Computed values

[TM] CsRbAgCl7 (space group I-4m2) (remark: doubtful: the cell and its end members may not have kept one structure): energy of mixing from Cs2AgCl7 and Rb2AgCl7 in the I4/mmm structure = 0.666 meV/atom